compound, space group, system, functional, remark, result
H2(a) + F(a) → HF(a) + H(a) on W(110), -, -, harmonic transition-state theory on optB88-vdW//rev-vdW-DF2, the same calculation in rev-vdW-DF2 missed its lab check on barriers, "common logarithm of the rate constant of the forward reaction in s⁻¹ per site, at 200 °C and unit coverages 3.5; common logarithm of the rate constant of the forward reaction in s⁻¹ per site, at 300 °C and unit coverages 5.1; common logarithm of the rate constant of the forward reaction in s⁻¹ per site, at 400 °C and unit coverages 6.2; log10(k_rev/s⁻¹) at 300 °C, per site at unit coverages 10.5"
"indium gallium oxide (amorphous, 1 In per 2 Ga)", -, "In atom (bonded to 6 O at 2.07 to 2.23 Å), melt-quench model no. 2, without defects", LAK on r²SCAN geometries, "such values missed their lab check, which had only other elements; a learned potential made the glass", nuclear quadrupole interaction constant C_Q(¹¹⁵In) 138 MHz
reaction Mo((CH3)3CN)2Cl2(g) + CH3CH2OH(g) → Mo(s) + 2 CH3C(CH3)NH(g) + CH3CHO(g) + C2H4(g) + 2 HCl(g), -, -, optB88-vdW//rev-vdW-DF2, "this method missed its lab check, putting depositions too far uphill", ΔEel for the reaction 4.35 eV; reaction free energy at 200 °C with each gas at 1 bar 0.88 eV; reaction free energy at 300 °C with each gas at 1 bar 0.25 eV; reaction free energy at 400 °C with each gas at 1 bar -0.37 eV
amorphous Si2N2O, -, "reaction Si-O + H2 → Si-H + H-O of one molecule with one Si-O bond, at one 1.68 Å bond picked for a low product, with the attacked Si bonded to 3 O and 1 N, and the leaving O to 2 Si at an angle of 89° to the bond", r²SCAN on r²SCAN+rVV10 geometries, the same calculation in r2SCAN+rVV10 missed its lab check on reaction energies; a learned potential made the glass; other bonds change too, "reaction energy ΔE referenced to the isolated molecule and the bare glass, negative if favorable 0.04 eV"
an isolated pair of neutral Zr atoms, -, "lowest electronic state found, spin-unrestricted", scalar-relativistic Hartree-Fock, unlike r2SCAN's, net number of unpaired electrons at 0.3 Å 2; net number of unpaired electrons at 1.3 Å 2; net number of unpaired electrons at 1.4 Å 2; net number of unpaired electrons at 1.5 Å 2; net number of unpaired electrons at 1.6 Å 2; net number of unpaired electrons at 1.8 Å 2
Cu(111) (clean surface), -, "surface Cu atom (bonded to 9 Cu, and to Cl and P of the adsorbate; 0.2 Å above the adsorbate-free surface's top heavy atom) beside reacted PCl3 (split into P (on Cu) and 3 × Cl (on Cu)), coverage = 1.14/nm2", RPBE ΔSCF on r²SCAN+rVV10 geometries, "its lab check passed, but had no case like this; other products may be lower", "Cu 2p3/2 binding energy (referenced to the Fermi level, calibrated to one measured line) 932.50 eV; Cu 2p3/2 core-level shift with respect to the substrate line -0.31 eV"
amorphous InGaZnO4 (cooled at 3 K/ps), -, "Zn atom (bonded to 5 O at 1.96 to 2.21 Å), defect-free, quenched sample 7", HSE06 on r²SCAN geometries, such values missed their lab check; a learned potential made the glass, C_Q(⁶⁷Zn) -24.5 MHz
"O-site vacancy in amorphous quaternary In–Ga–Zn–O, In:Ga:Zn = 3:1:1", -, "168-atom cell, configuration 8, Fermi energy at the conduction band edge, ½O2 reference", DD-PBE0, a learned potential made the glass; not checked against measurements, "formation energy of the energetically most favourable site, charge +2 1.86 eV; formation energy of the energetically most favourable site, charge 0 2.57 eV"
quartz (SiO2), "P3221, no. 154", "pair made of H at an interstitial site and Si-site Ga, total magnetic moment 1 μB for q = -1 and 0 μB for q = -2, metastable configuration at q = -2", r²SCAN + one-dimensional multiphonon theory with HSE06 coupling, "it has rearranged away from the named sites; one charge is never the lowest (negative U); the pair isn't bound at some charges; the repulsion is overstated; such values missed their lab check badly, and real capture can be far faster", σn(T = 300 K) for direct multiphonon capture of an electron at a defect of charge -1 1.7e-22 cm²
"In-Ga-Zn oxide (amorphous, 4:2:3 metal atomic ratio)", -, "O atom (bonded to 1 In, 1 Ga and 1 Zn at 1.84 to 2.22 Å), melt-quench model no. 1, without defects", DFT (r2SCAN), such values missed their lab check; a learned potential made the glass, nuclear quadrupole coupling constant C_Q of ¹⁷O 5.84 MHz; quadrupolar asymmetry 0.57
"gallium zinc oxide (amorphous, 1 Ga per 5 Zn)", -, "12 Ga atoms, melt-quench model no. 2, without defects", DFT (r2SCAN), such values missed their lab check; a learned potential made the glass, mean absolute C_Q(⁷¹Ga) (all sites) 17.9 MHz
(2×2) phase of fcc-site O on Ir(111) at 1/4 ML coverage, -, "C atom (in CF; bonded to F, and to O and Ir of the surface) of reacted CF2 (split into CF (on Ir and O) and F (on Ir)), coverage = 0.98/nm2", RPBE ΔSCF on r²SCAN+rVV10 geometries, not checked against measurements; other products may be lower, "C 1s chemical shift from carbon bonded to 2 F in the free CF2 molecule, vacuum-referenced by adding the adsorbate-free surface's work function -5.34 eV"